γ-CoV<sub>2</sub>O<sub>6</sub>(0 1 0) slab by DFT (r2SCAN) => VBM depth below vacuum 6.60 eV